Calculated properties

corundum (aluminium oxide), Ru_Al center, charge +2, spin 3/2, about C3 symmetry, nucleus: Al with 6 O at 1.80 to 2.08 Å, 2.74 Å from the atom with the most spin; r²SCAN on HSE06 geometries (remark: the isotropic part lacks core polarization); isotropic ²⁷Al HFCC: 1.04 MHz; axial part b of the aluminum-27 hyperfine interaction (A∥ = A_iso + 2b): 0.81 MHz
wurtzite AlN (space group P63mc), Cd on Al's site, charge +1, spin 1, about C1 symmetry, nucleus: Al with 4 N at 1.87 to 1.89 Å, 1.89 Å from the atom with the most spin, the lower in isotropic coupling's size of 2 such; HSE06 (remark: the isotropic part lacks core polarization); isotropic ²⁷Al HFCC: -11.0 MHz; axial part b of the aluminum-27 hyperfine interaction (A∥ = A_iso + 2b): 0.29 MHz